CdZr on amorphous SiO2; r2SCAN with HSE06 band edges (remark: a learned potential made the glass; doubtful); E$_F$ − E$_v$ at the interface: 5.45 eV